First-principles data

crystal	case	functional	remark	result
the aqueous cleavage of the In-O bond of In(OH)2(H2O)-OSn(OH)3 (a cluster model of an oxide of In, Ga, Zn or Sn, such as IGZO or ITO) by H2O2 (keeping its O-O bond)	3 further explicit waters, etchant at 1 mol/L, an alternative to the lowest path found, a path on which the metal first binds the new group	ωB97M-V/C-PCM//B3LYP-D4	this method missed its lab check; the metal has fewer neighbors than in many solids, so may react far more easily than its film; the metal may hold too few waters; ωB97M-V's barriers on metals are below measured ones; forms with a further bridge, which can be much lower, were left out	Gibbs energy barrier at 25 °C (largest rise from the reactants or any minimum reached first) 61.4 kJ/mol
Si-C bond oxidation of SiF3-CH2SiH3 (cluster model for SiC or SiCO) by aqueous H2O2/F⁻	3 further explicit waters, etchant at 1 mol/L, its parts already together, multistep oxidation	r²SCAN-D4/SMD//B3LYP-D4	this method missed its lab check	Gibbs energy barrier at 25 °C (largest rise from the reactants or any minimum reached first) 67.1 kJ/mol; log10 of the Eyring rate per bond in s⁻¹ (25 °C, 1 mol/L of preassociated etchant) 1.0